DFT results

near-interfacial V_O defect with one S atom added, a-HfO2 on a-In2O3, 5.4 angstroms inside the HfO2 (amorphous) from interface 1 by HISS (remark: one site in one model; one charge is only metastable; the defect moves or rebonds away from this site; a nearby site is lower; a lower state of another sort isn't counted; includes a wider rearrangement of the stack; an unsure charge correction; its depth differs with its charge; the same calculation in HSE06 missed its lab check) => (+6/+5) charge transition level above the VBM of amorphous In2O3 5.23 eV